Calculated properties

Q: What does r2SCAN+rVV10 give for Zr5SnSb3 [Cmcm]?
A: The E_form is -0.8 eV per atom.

Task: estimate the r²SCAN result for cubic antiperovskite SnBa3O.
Answer: E_form -1.6 eV per atom